Crystal & Symmetry & Method & Density [g cm⁻³] & Energy relative to the most stable decomposition products [meV/atom] & E$_{coh}$ [eV/atom] & N(E$_F$) [per eV per atom] \\
\hline
CaMgAg2Bi2 & P21/m & r2SCAN+rVV10 & 7.77 & 94 & 2.93 & 0.03 \\